Formula	Symmetry	Functional	Average nearest-neighbor distance around Si (CN = 2) [Å]
Y₂Si₃N₆	C2/m, No. 12	r²SCAN	1.749